Computed values

[HSE06-D3(BJ)//r2SCAN+rVV10 with a CCSD(T) cluster correction] β-Si3N4(0001) with Cl and NH coverages of 6.0 and 6.0 nm⁻², etch step (*N)SiCl3 + HCl(g) + H2O(g) → *NH + H2O(g) + SiCl4(g) (HCl breaking the last Si-N back bond, with H2O as the proton's relay; once the site has reacted with 2 HCl), simulation cell of 1.50 nm² (remark: r2SCAN+rVV10 missed its lab check on barriers; includes the strain of a crowded layer): activation barrier (from the adsorbed state) = 1.81 eV, transition-state energy (relative to the separated reactants) = 1.25 eV, reverse barrier (from the adsorbed products) = 2.97 eV, overall barrier (largest rise from any state to a later one, desorption included) = 1.81 eV